First-principles data

| Formula | Space group | System | Method | Result |
|---|---|---|---|---|
| iron palladium germanide (FePd₃Ge₄) | No. 6 | double counting: fixed, bands: r2scan, kelvin: 600 | r2SCAN+DMFT at 600 K with a fixed double counting | share of the density of states projected onto magnetic ions at the poorer gap edge in dynamical mean-field theory (0 if there is no gap or a wide band sets it) 0.00 % |
| Li₄Tc₂ON₄ | No. 51 | - | HSE06 hybrid DFT | calculated smallest valence-to-conduction band separation at the same k-point 2.35 eV; crystallographic density Dx 4.64 g/cm^3; E_compound − E_competing phases 83 meV/atom |